First-principles data

DFT (r2SCAN) predicts that Zr substituting for Pd (site 3 of 3) in vysotskite (PdS) [P42/m] (1 in 16) has an a of 6.511 angstrom, a length of lattice vector c of 6.667 angstrom, an average bond length at the dopant site (4 nearest neighbors) of 2.547 angstrom and a lattice volume change on a per-atom basis of 1.621 %.
DFT-PBEsol gives V5MoMn4 [P4/mmm] an atomic volume of 12 Å^3/atom.
SevenNet-0 (machine-learned potential) gives Pd3Cu2 [P4/mmm] a C44 of 77.51 GPa, a Poisson's ratio (Voigt–Reuss–Hill average) of 0.397, a polycrystalline longitudinal sound velocity of 4.423 km s⁻¹, a polycrystalline transverse sound velocity of 1.825 km s⁻¹ and a Debye temperature from elastic constants of 254.4 K.
DFT (r2SCAN) predicts that Pd2Te3 (10-10) [P-3m1] (3.5 Å thick film) has a theoretical band gap of 0.0 eV.
DFT (r2SCAN) predicts that the neutral La vacancy in LaPtAs [P63/mmc] (24-atom supercell, referenced to the pure elements) has a formation energy E_f of 5.0 eV.
hybrid DFT (HSE06) predicts that a Hf dopant on a Ti site in MAX-phase Ti2GaN (1 of 16 replaced) has an energy of substitution of 0.5 eV.
DFT-PBEsol predicts that the (010) surface of Zr2TiGeO8 [Imm2] (9.9 Å film) has an electron affinity (EA) of 5.3 eV.
DFT-PBEsol predicts that RbGdO2 (11-20) [R-3m] (3.5 Å thick film) has a VBM depth below vacuum of 3.2 eV.
rVV10 gives neutral Pt on the Te site in PtSTe [C2/m] (36-atom supercell, referenced to the pure elements) a formation energy E_f of 1.2 eV.
r2SCAN+D3(BJ)-ATM predicts that scheelite LuVO4 (101) (4.5 Å thick film) has a VBM depth below vacuum of 7.3 eV.
AK13 predicts that HgMg2Se2Te [P3m1] has a directionally averaged hole effective mass (harmonic mean) of 0.389 m_e.
DFT (LDA) predicts that a Mo dopant on a Ta site (site 1 of 2) in TiTa2NbC4 [P4mm] (1 of 8 replaced) has an electronic density of states near the Fermi level (within about 0.4 eV) of 0.326 states/eV per atom.
PET-MAD-S 1.6 (machine-learned potential) gives Rb2MgCl2Br2 [I4/mmm] a min. optical phonon freq. at Γ (imag. as negative) of 50.29 cm⁻¹.
hybrid DFT (HSE06) predicts that the (10-10) surface of SnGe [P63mc] (7.5 Å film, hydrogen-capped) has an electron affinity (EA) of 3.5 eV.
hybrid DFT (HSE06) gives Au2In3 [P-3m1] a ΔHf of -0.2 eV atom⁻¹.
DFT-PBEsol predicts that Ni substituting for Fe in WFePd6 [P4/mmm] (1 in 4) (remark: doubtful) has an energy of substitution of -0.1 eV.